Within r2SCAN, LaCu₂Sb₂ (P4/nmm) is found to have a volume per atom of 22 A^3/atom. RbH₂I₂Br (Imm2) was studied in r²SCAN+rVV10, where its volume per atom equals 36 A^3/atom.